Calculations on NbAuF$_{6}$ (No. 225) with GGA-PBEsol (remark: doubtful: two programs disagree under PBEsol) yield a lowest optical phonon frequency at Γ (imaginary shown as negative) of -40.95 cm-1.

Calculations on BiBa$_{2}$I (No. 166) with PET-OMAD-S (machine-learned potential) yield a lowest optical phonon frequency at Γ (imaginary shown as negative) of 50.70 cm-1, an average κ$_{L}$ at room temperature of 0.852 W/mK, an in-plane (⊥ c) lattice thermal conductivity at room temperature of 0.962 W/mK, a lattice thermal conductivity κ$_{L}$ along c at room temperature of 0.632 W/mK and an average lattice thermal conductivity of the isotopically pure crystal at room temperature of 0.852 W/mK.